## (Ga, Gd)-codoped w-AlN with Ga on 4.17% and Gd on 4.17% of cation sites, unstressed, disorder represented by a single Al44Ga2Gd2N48 quasirandom cell
HSE06 hybrid DFT results
longitudinal sound velocity v33^D: 10.14 km/s

## a-InGaZnO4 cooled at a rate of 3 × 10¹² K/s, H atom (neighbours Ga at 1.70 Å (which has 3 O), Zn at 1.79 Å (3 O), In at 2.41 Å (5 O); nearest O at 2.76 and 2.84 Å) at an O vacancy holding one H (charge +1; as H on metal; the missing O was bonded to 1 In, 1 Ga and 1 Zn; nearest metals Ga at 1.9 Å, Zn at 1.9 Å, In at 2.2 Å, Ga at 3.5 Å and Ga at 3.5 Å)
r2SCAN meta-GGA results
remark: such values missed their lab check, which had only other elements; a learned potential made the glass
quadrupolar coupling C_Q(²H): 0.056 MHz
asymmetry parameter η of the electric field gradient tensor: 0.58

## clean Cu(111) surface, surface Cu atom (bonded to 9 Cu, and to S of the adsorbate; level with the adsorbate-free surface's top heavy atom) beside intact adsorbed SF4, adsorbed at an areal density of 1.14/nm²
PBEsol ΔSCF on r²SCAN+rVV10 geometries results
remark: its lab check passed, but had no case like this
BE(Cu 2p3/2) relative to the Fermi edge with single-line experimental calibration: 933.01 eV
Cu 2p3/2 CLS relative to the substrate component: 0.20 eV

## zinc-blende SiGe in F-43m, Mn on Si's site, an ordered alloy, charge -2, spin 5/2, about Td symmetry, nucleus: Si with 4 Ge at 2.37 to 2.41 Å, 3.94 Å from the atom with the most spin, mean of 12 alike
r²SCAN on HSE06 geometries results
remark: a mean over unlike nuclei or directions; the isotropic part lacks core polarization
isotropic ²⁹Si hyperfine parameter A_iso: -6.00 MHz
²⁹Si anisotropic HFCC A_aniso (A∥ = A_iso + 2A_aniso): -0.41 MHz

## cubic Mo in Im-3m, free-standing (111) slab, 0.46 nm thick,, 5 atomic layers thick, [10-1] transport direction, T = 300 K
PBEsol on rescaled r²SCAN geometries results
remark: not checked against measurements; very sensitive to the Fermi level
CRTA conductivity divided by the bulk value at identical τ: 0.0713

## polar orthorhombic (Pca21) ZrO2, (011) film at 0% biaxial strain
r²SCAN+rVV10 results
average anion off-centring along the polar direction, relative to the fluorite sites: 0.288 angstrom
mean biaxial stress (tension positive): -0.1 GPa

## MnCl2(10-14), reaction Mn* + 2 Cl* + CNCH3(g) → Mn vacancy + MnCl2(CNCH3)(g) at a top Mn atom (originally bonded to 5 Cl), 1.58 nm² cell
ωB97M-V//r²SCAN+rVV10 results
remark: not checked against measurements
energy change of the overall reaction per etched atom: 2.16 eV

## HfZrO4 in Pc, tantalum-hydrogen pair (Ta_Hf–H_i), spin-polarized, total moment 0 μB at charge state -2 and 1 μB at charge state -3
HISS + one-dimensional multiphonon theory with HSE06 coupling results
remark: such values missed their lab check badly, and real capture can be far faster
direct multiphonon electron capture cross-section at 300 K, charge state -2: 1.6e-18 cm²